When gaseous SbMe2(NiPr2)⁻ (doublet, anion of: (diisopropylamido)dimethylantimony) is calculated with ωB97X-D3(BJ) (remark: the ion is at best metastable), the distance from the Sb centre to the nearest ligand C atom is 2.163 Å, the center-to-ligand d_max(Sb–C) is 2.251 Å, the internuclear separation R(Sb–N) is 2.433 Å, the carbon–antimony–carbon angle is 87 degrees, the smallest ∠(C–Sb–N) is 81 degrees and the widest C–Sb–N angle is 135 degrees.
We ran HSE06-D3//r2SCAN+rVV10 on Si₂Cl₆ adsorbed at the bare (10-10) facet of AlN (coverage 1.08 per nm², intact) (remark: not checked against measurements; at best metastable, as a reacted form is lower in r2SCAN+rVV10) and found that its ΔE_ads (negative means binding) is -1.49 eV.
When the reaction HBr(g) → Br(surface) + 1/2 H2(g) on hexagonal 4H-SiC(11-20), initially bare, with Br adsorbed at 1.9 per nm² (1.07 nm² cell) is calculated with rev-vdW-DF2//r2SCAN+rVV10 (remark: r2SCAN+rVV10 missed its lab check on metals), the ΔEr averaged over coverage from 0 to this value is -1.39 eV.
When the gas-phase dissociative electron attachment e⁻ + ScCl2(OSiMe3) → ScCl(OSiMe3)⁻ + Cl is calculated with ωB97M-V//ωB97X-D3(BJ) (remark: not checked against measurements), the thermodynamic threshold energy at 0 K is 4.07 eV.
We ran G0W0@ωB97X-D3(BJ)//ωB97X-D3(BJ) on gaseous SiH2(CF3) (name: dihydrido(trifluoromethyl)silicon) (remark: not checked against measurements) and found that its binding energy of occupied level 7, counted from the highest, with levels of like energy grouped is 16.8 eV, its binding energy of occupied level 8, counted from the highest, with levels of like energy grouped is 17.1 eV, its binding energy of occupied level 9, counted from the highest, with levels of like energy grouped is 17.5 eV, its binding energy of occupied level 10, counted from the highest, with levels of like energy grouped is 20.0 eV, its binding energy of occupied level 11, counted from the highest, with levels of like energy grouped is 20.3 eV and its binding energy of occupied level 12, counted from the highest, with levels of like energy grouped is 23.5 eV.
We ran harmonic transition-state theory on rev-vdW-DF2 on the step H₂O* → OH* + H* on O-precovered CsCl-type RuSi(110) (Ru/Si termination, 13.4 O nm⁻²) (0.97 nm² cell) (remark: this method missed its lab check on clean surfaces' barriers; the layer has a lower arrangement that the search missed; the surface itself rearranges; the layer rearranges into a higher form than its reference, and a lower one may exist; may include a further rebuilding of the surface; any barrier to entering the layer is left out) and found that its base-10 logarithm of the reaction probability per incident gas molecule at 300 °C, if not blocked by the layer is -4.3.
When an oxygen–indium divacancy in bixbyite In₂O₃ [Ia-3] (on the In site with 6 O neighbours at a mean 2.19 Å, net spin 2 μB at charge +3 and 1 μB at charge +2) is calculated with DFT-HSE06 (remark: the same atoms are lower as another defect; the host also self-traps holes; such barriers missed their lab check, and real ones can be far lower), the classical thermal barrier for hole capture from the 1D configuration-coordinate model, starting charge state +2 is 0.11 eV and the nonradiative hole capture barrier in the Marcus approximation, charge state +2 before capture is 0.11 eV.
When an O atom (bonded to 1 H at 1.04 Å and 2 Si at 1.74 to 1.79 Å; bonded to the added H; 0.4 Å into the amorphous SiO2 from the interface) at interstitial H (charge +1; 1.3 Å into the amorphous SiO2 from the interface) in a stack of SiO2 on 4H-SiC(1-100) is calculated with r2SCAN ΔSCF on HSE06 geometries (remark: atoms' shifts narrowly missed their lab check; one small model of the interface), the defect-induced shift in the O 1s binding energy of the same atom is 2.84 eV.